[DFT (r2SCAN)] high-pressure clinoenstatite (MgSiO3) in C2/c, point defect Ag_Si, 1/8 substitution: total magnetic moment per cell = 1 μ_B, highest spin magnetic moment among all atomic sites = 0.613 μ_B